With GGA-PBEsol, we obtain for charge-compensated Al/Si co-doped polar orthorhombic Hf0.5Zr0.5O2 (Pca2_1) with Al on 6.25% and Si on 3.12% of cation sites and vacancies on 1.56% of O sites (stress-free, one SQS (Zr15Hf14Al2SiO63), homogeneous switching, polar layers become spacers and spacers become polar) (remark: the same calculation in r2SCAN+rVV10 missed its lab check; the polar phase is strongly distorted; real films switch at far lower fields) an intrinsic coercive field from the path's steepest slope (forward) of 7.2 MV/cm and an intrinsic coercive field from the path's steepest slope (backward) of 5.4 MV/cm. With r²SCAN ΔSCF, we obtain for a Re dopant on a W site (Re_W) in 2H-tungsten(IV) selenide in P6_3/mmc (2H polytype, at the measured lattice, charge +1, atom: Se with 1 Re at 2.51 Å and 2 W at 2.52 Å, 2.5 Å from the defect) (remark: such values missed their lab check, which had only other elements) a core-level Se 3d binding-energy shift (relative to the perfect crystal) of 0.58 eV, an initial-state part of the Se 3d shift (relative to the perfect crystal) of 0.62 eV and a final-state (screening) part of the Se 3d shift (relative to the perfect crystal) of -0.04 eV. With r²SCAN, we obtain for Nb at a substitutional site (Nb_Rh) in metallic rhodium in Fm-3m (remark: the same calculation in PBEsol missed its lab check) a relaxation volume of 3.5 Å³, a slope of the formation energy with tensile biaxial strain in the (111) plane of -91 meV/% and a slope of the formation energy with tensile strain under uniaxial stress along [100] of -24 meV/%. With CCSD(T)//ωB97X-D3(BJ), we obtain for the reaction MoHCl(g) + e⁻ → MoH⁻(g) + Cl(g) (remark: not checked against measurements; a ground state's spin is unsure; spin-contaminated) a thermochemical threshold energy at 0 K of 3.28 eV. Calculations on the reaction Al (adatom) + As (top layer) → Al (top layer) + As (adatom) (an adatom's exchange into the top layer) on clean Si(001)-(2×1) capped with a single atomic layer of As (2.36 nm² surface cell) with transition-state theory on r²SCAN+rVV10 (remark: not checked against measurements; a lower path may exist) yield a log10 of the rate constant of crossing the barrier in s⁻¹ (400 °C) of 1.4, a log10 of the rate constant of crossing the barrier in s⁻¹ (600 °C) of 3.9, a log10 of the rate constant of crossing the barrier in s⁻¹ (800 °C) of 5.5 and a log10 of the rate constant of crossing the barrier in s⁻¹ (1000 °C) of 6.5. Calculations on an O atom (bonded to Mo) of intact adsorbed MoO2Cl2 on hydroxylated w-ZnO(0001) with a bridging OH coverage of 5.6 nm⁻² (adsorption density 0.92 nm⁻²) with HSE06 ΔSCF on r²SCAN+rVV10 geometries (remark: not checked against measurements; the slab has an unscreened polarization field; partly dissociated, with a bond stretched by over 18%; a bond of the surface opens; less sure, as electrons probably drifted into a level that the hole pulls down) yield a core-level O 1s binding-energy shift (relative to O bonded to Mo in gaseous MoO2Cl2) of -4.11 eV. With rev-vdW-DF2, we obtain for substitutional Mo at a site 4.4 Å below the Ru(10-11) surface a height of Mo above the clean surface's top atoms of -4.36 Å, a displacement of Mo from the lattice site of 0.01 Å, a distance from Mo to the nearest Ru of 2.65 Å, a Bader charge of Mo of 0.75 e and a largest displacement of a host atom of 0.02 Å. With HSE06, we obtain for a Cd dopant on a Hf site (Cd_Hf) in monoclinic hafnium dioxide in P2_1/c (spin-polarized, total moment 1 μB at charge state +1 and 0 μB at charge state 0) (remark: the same atoms are lower as another defect) a mass-weighted displacement ΔQ between the charge states (+1/0) of 3.05 amu^½ Å and a largest displacement of an atom between the charge states (+1/0) of 0.19 Å. Calculations on the gas-phase reaction Hf(NMe2)3(Me-amd) → Hf(NMe2)3 + Me-amd (Me-amd: N,N'-dimethylacetamidinato) with a collision-limit estimate on ωB97M(2)//PBE0-D3(BJ) (remark: not checked against measurements) yield a log10 of an upper bound on the high-pressure rate constant in s⁻¹ (200 °C) of -33.2, a log10 of an upper bound on the high-pressure rate constant in s⁻¹ (300 °C) of -23.9 and a log10 of an upper bound on the high-pressure rate constant in s⁻¹ (400 °C) of -17.4. With r²SCAN+rVV10, we obtain for a Zr dopant on a Zn site (Zr_Zn) in zinc telluride in F-43m a Bader charge of the Zr atom (defect charge +2) of 1.77 e, a Bader charge of the Zr atom (defect charge +1) of 1.57 e, a Bader charge of the Zr atom (defect charge 0) of 1.37 e and a Bader charge of the Zr atom (defect charge -1) of 1.15 e. With HSE06 + Boltzmann transport with a constant relaxation time, we obtain for L12 Zn3Nb (r2SCAN lattice parameters and atomic positions) (remark: the same calculation in r2SCAN missed its lab check on Hall coefficients for a constant mean free path; the mean Hall coefficient's sign depends on the scattering that is assumed) an ordinary weak-field Hall coefficient at 295 K (negative if electron-like) of -2.00 ×10⁻¹⁰ m³/C. Calculations on Ta substituting for one Rh atom at a depth of 4.3 Å in Al/Rh-terminated RhAl(110) with rev-vdW-DF2 yield a height of Ta above the clean surface's top atoms of -4.23 Å, a displacement of Ta from the lattice site of 0.10 Å, a distance from Ta to the nearest Al of 2.68 Å, a distance from Ta to the nearest Rh of 2.87 Å, a Bader charge of Ta of -0.08 e and a largest displacement of a host atom of 0.18 Å. Calculations on oxygen vacancy, low-density amorphous InGaZnO4, 5.24 g/cc (simulation cell of 168 atoms, sample ID 6, Fermi level at the conduction band bottom, energies vs. ½O2) with HISS (remark: a learned potential made the glass; not checked against measurements) yield a formation energy at the most stable site (charge 0) of 2.64 eV. Calculations on the gas-phase reaction CH3C(O)OH + Si(OCH3)(OSiH3)3 → CH3OH + Si(OSiH3)3(OC(O)(CH3)) (second reactant: a molecular model of a methoxy group; surface modeled: silica) with ωB97M-V//ωB97X-D3(BJ) (remark: not checked against measurements) yield a reaction enthalpy at 298 K of 2.2 kJ/mol, a Gibbs energy of reaction at 100 °C and 1 bar of 13.7 kJ/mol, a Gibbs energy of reaction at 200 °C and 1 bar of 15.8 kJ/mol, a Gibbs energy of reaction at 300 °C and 1 bar of 17.6 kJ/mol and a Gibbs energy of reaction at 400 °C and 1 bar of 19.3 kJ/mol. Calculations on gaseous EtCp (name: ethylcyclopentadienyl radical) with ωB97M-V//ωB97X-D3(BJ) (remark: not checked against measurements; spin-contaminated) yield a vertical ionization energy of 7.88 eV. With r²SCAN+rVV10, we obtain for perovskite BaTiO3 ((111) film at +2% biaxial strain, space group Cm, pseudocubic axes a ≤ b ≤ c) (remark: not checked against measurements) a mean polar displacement of Ti along a of 0.135 Å, a mean polar displacement of Ti along b of 0.139 Å and a mean polar displacement of Ti along c of 0.139 Å.